DFT results

NiZnO₄ (Amm2), at the lattice parameters of NiCdO₄ | LDA | calculated bandgap 0.00 eV
TlSe-type KInS2 (I4/mcm) | WC | calculated bandgap 2.12 eV
La₂GeBr₂, two-dimensional structure, biaxial strain ε∥ = +0.8% | HSE06@PBE | calculated bandgap 0.84 eV
MgCdZn₂S₄ (Amm2) | PBEsol | calculated bandgap 1.88 eV